{"formula": "CdZn3SSe3", "sg": "Cm", "xc": "DFT-PBEsol", "average electron effective mass [m₀]": 0.10}
{"formula": "Ba2GeO4", "sg": "P21/c", "xc": "DFT-PBEsol", "average electron effective mass [m₀]": 0.39}
{"formula": "In2AlSb3", "sg": "Imm2", "xc": "DFT-PBEsol", "remark": "doubtful: the gap is so narrow that the bands may be inverted", "average electron effective mass [m₀]": 0.02}
{"formula": "Ne", "sg": "Fm-3m", "xc": "rVV10", "average electron effective mass [m₀]": 0.77, "experiment": "Ne (solid, Fm-3m): electron mass = 0.5 m_e (from Wannier series of CH3I impurity, impurity exciton spectra)"}
{"formula": "Na2GaI3", "sg": "C2/m", "case": "C2/m order", "xc": "DFT (r2SCAN)", "average electron effective mass [m₀]": 0.50}
{"formula": "LiTlO", "sg": "P63mc", "xc": "rVV10", "average electron effective mass [m₀]": 0.30}
{"formula": "GaAl4Sb5", "sg": "I-4m2", "xc": "vdW-DF-C09", "average electron effective mass [m₀]": 0.11}
{"formula": "PbCd6Te7", "sg": "R3m", "xc": "DFT-PBEsol", "average electron effective mass [m₀]": 0.12}
{"formula": "C7H6N2", "sg": "P21", "case": "under 1 GPa", "xc": "HSE06+D3", "average electron effective mass [m₀]": 2.67}
{"formula": "Mg4CdHgS6", "sg": "P2/m", "xc": "hybrid DFT (HSE06)", "average electron effective mass [m₀]": 0.29}
{"formula": "Cs3Na6SbAs2O12", "sg": "I222", "case": "+1.5% shear strain between [010] and [001]", "xc": "DFT-PBEsol", "average electron effective mass [m₀]": 0.49}
{"formula": "HgMg2Zn2SeTe4", "sg": "Cm", "case": "+2% biaxial strain in the (010) plane, other dimensions held", "xc": "DFT (r2SCAN)", "average electron effective mass [m₀]": 0.10}
{"formula": "C4H12Si", "sg": "Pnma", "case": "under 4 GPa", "xc": "non-SCC DFTB+LJ (tight binding)", "remark": "doubtful", "average electron effective mass [m₀]": 6.84}
{"formula": "Pb2AgCuS2F2", "sg": "P-4m2", "xc": "AM05", "average electron effective mass [m₀]": 0.86}
{"formula": "YTaN2O", "sg": "P4mm", "case": "under 2.5 GPa", "xc": "hybrid DFT (HSE06)", "average electron effective mass [m₀]": 0.25}
{"formula": "Se", "sg": "C2221", "xc": "DFT (LDA)", "remark": "doubtful: it relaxed to a cell whose proportions differ from the given one's by over 8%", "average electron effective mass [m₀]": 0.85}
{"formula": "Li2SiSe2S", "sg": "Cmc21", "xc": "hybrid DFT (HSE06)", "average electron effective mass [m₀]": 0.52}
{"formula": "Sr3Al2O6", "sg": "I4/mmm", "case": "-2.4% biaxial strain in the (100) plane", "xc": "DFT (r2SCAN)", "average electron effective mass [m₀]": 0.64}
{"formula": "Lu2Si2O7", "sg": "C2/m", "case": "under 1.5 GPa", "xc": "DFT-PBEsol", "average electron effective mass [m₀]": 0.46}
{"formula": "C2H6S2", "sg": "P212121", "case": "+3% shear strain between [100] and [010]", "xc": "r2SCAN+D3(BJ)-ATM", "average electron effective mass [m₀]": 1.39}
{"formula": "YAB (YAl3B4O12)", "sg": "R32", "case": "at 16 GPa", "xc": "GLLB-SC", "average electron effective mass [m₀]": 1.88}
{"formula": "KNaPH", "sg": "P3m1", "case": "+1.5% strain applied along the [11-20] axis", "xc": "hybrid DFT (HSE06)", "average electron effective mass [m₀]": 0.29}
{"formula": "monoclinic benzene (C6H6)", "case": "+1.5% equibiaxial strain in (001)", "xc": "rVV10", "average electron effective mass [m₀]": 1.40}
{"formula": "C8H16N2O8S2", "sg": "P-1", "case": "under 1.5 GPa", "xc": "rVV10", "average electron effective mass [m₀]": 3.66}